First-principles data

GGA-PBEsol run on A15 Nb3Sn (Pm-3n), +1.6% uniaxial strain along [001] finished: calculated E_g = 0.0 eV [lab value: unstrained Nb3Sn (A15, Pm-3n): band gap = 0 eV (a metal, no gap)]
HSE12s run on MgCdMn2Te4 (R3m) (remark: not the ground state) finished: calculated E_g = 2.0 eV
MS-PBEl run on MnRu2Ga (R-3m), +1.5% biaxial strain in the (10-10) plane finished: calculated E_g = 0.0 eV
sX-LDA run on Cd3HgS3Se (P4/mmm) finished: calculated E_g = 0.0 eV
r²SCAN run on Cs2FeF6 (cesium iron fluoride) (P-3m1), collinear AFM, moments changing sign from one (10-11) plane to the next finished: calculated E_g = 0.5 eV
GGA-PBEsol run on Sc2Ti3N4 (P-3m1), +2% biaxial strain in the (0001) plane finished: calculated E_g = 0.0 eV
SCAN run on Mg3CdAg2 intermetallic (P4/mmm) finished: calculated E_g = 0.0 eV
r²SCAN run on Co2Se3 (cobalt selenide) (P2_1/m), +0.5% [001] uniaxial strain finished: calculated E_g = 0.0 eV
r2SCAN+rVV10 run on HCl (Fm-3m), at 1.5 GPa finished: calculated E_g = 0.0 eV
HSE run on Ti2CdCl4 (titanium cadmium chloride) (C2/m) finished: calculated E_g = 0.0 eV
HSE run on Hg2MgSTe2 (I-4m2), under biaxial strain of -0.5% in the (110) plane finished: calculated E_g = 1.0 eV
HSE run on K2TiN2 (P-3m1), +1.2% biaxial strain in the (0001) plane finished: calculated E_g = 0.0 eV